DFT results

AsH3 adsorbate on the clean (0001) surface of ruthenium (undissociated, 0.99 molecules/nm²) was studied in vdW-DF2 (remark: at best metastable, as a reacted form is lower in r2SCAN+rVV10), where its shortest bond from adsorbate As to surface Ru equals 2.55 Å.
Within vdW-DF2, adsorbed AsH3 on clean RuAl(110) (undissociated, 1.00 molecules/nm²) (remark: at best metastable, as a reacted form is lower in r2SCAN+rVV10) is found to have a shortest bond from adsorbate As to surface Ru of 2.55 Å.